Simulation summary

| Compound | Space group | System | Method | net spin moment [μB/atom] |
|---|---|---|---|---|
| Ge₂V₂Te₅ | P3̄m1, trigonal | ordered, space group P3̄m1, 0% unlike pairs | r2SCAN+rVV10 | 0.6 |